Calculated properties

Formula  Symmetry  Theory  Lattice constant a [Å]  Lattice constant b [Å]  Lattice constant c [Å]
In2Al3As4Sb  Cm  DFT (PBE)  7.332  4.236  17.64